First-principles data

Crystal & Space group & Method & Remark & Magnetic moment per atom [μB per atom] \\
\hline
Fe$_{7}$SnN$_{2}$ & I$\bar{4}$2m & DFT-r2SCAN & the magnetic order is undecided & 0.00 \\